compound  system  theory  Wiberg bond order from Pb to the ligand's ring N  lowest Wiberg bond order from Pb to water  highest Wiberg bond order from Pb to water
[Pb(C₂H₃N₃)(H₂O)₅]²⁺ complex in water  distorted pentagonal pyramidal, singlet, ligand bound by 1 ring N, protonated at ring N; ligand, in any protonation state: 1,2,4-triazole  ωB97M-V/SMD//B3LYP-D4 with no outer waters  0.38  0.17  0.19